formula; space group; functional; total magnetic moment per atom [Bohr magnetons per atom]
SnBr4; P21/c; r²SCAN+rVV10; 0.00